GGA-PBEsol run on BST 50/50 (BaSrTi2O6) (space group Cm), -0.8% equibiaxial strain in (010) finished: lattice parameter a = 5.549 Å, unit-cell parameter b = 5.608 Å, c lattice constant = 7.828 Å, ρ_calc = 5.681 g/cc, average nearest-neighbor distance = 2.066 Å, minimum first-shell coordination distance d_min of Ba = 2.732 Å